Simulation summary

rhombohedral BiLi2NbO6 (R-3, rhombohedral) (biaxial ε_∥ = -1%, (0001) plane) was studied in DFT-r2SCAN, where its m_e* equals 0.66 mₑ.